DFT results

crystal, space group, system, theory, formation energy [eV per atom]
calcium platinum oxide (Ca6PtO8), "Fm-3m, #225", -, r²SCAN, -2.8
Ag2ZnPbO4, I-4, -, SevenNet-0 (machine-learned potential), -0.6
Ca2LiNaAsP, "Pmm2, #25", superlattice with 1/1 periodicity, r²SCAN+D3(BJ), -1.1
strontium calcium bismuth oxide (Sr2Ca3Bi2O2), "P-4m2, #115", -, r²SCAN, -2.0
Zr6Sn2O, P-3m1, -, r²SCAN, -1.0
Si6C4SnGe, "Cm, #8", -, GGA-PBEsol, 0.5
intermetallic CoPb2, "I4/mcm, #140", -, r²SCAN, 0.4
Hg3MgS2Se2, "Fmm2, #42", -, GGA-PBEsol, -0.5